DFT results

GaRuCa [P4/nmm] was studied in r2SCAN, where its DOS at the Fermi level equals 0.53 per eV per atom.
AuCu₂Cs₂Br₆ [C2/m] was studied in r2SCAN+rVV10, where its calculated bandgap energy equals 0.00 eV.